Calculated properties

Formula	Space group	System	Functional	Result
cubic ZnRuLi2C6N6	Fm-3m	-	MACE-MPA-0 (machine-learned potential)	formation energy from the elements 0.06 eV atom⁻¹
Cd2SeTe	R3m	-1% uniaxial strain along [0001]	HSE06	calculated energy gap 1.07 eV
Cu2HgSiSe4	I-42m	-	PBEsol+D3(BJ)	formation energy from the elements -0.22 eV atom⁻¹
cubic GaIr7	Fm-3m	-	LDA	calculated energy gap 0.00 eV
tetragonal ZrCdAg2Te4	I-42m	-	TM	orientationally averaged effective hole mass (harmonic average) 0.829 m₀
monoclinic TaZrMg2N4	P2/m	-	PBEsol	ΘD (elastic) 669.8 K
tetragonal GaAlNa2Se4	I-42m	-	PBEsol	electron effective mass 0.18 m₀
rhombohedral AlCu2La	R-3m	-	RPA@r2SCAN	formation energy from the elements -0.31 eV atom⁻¹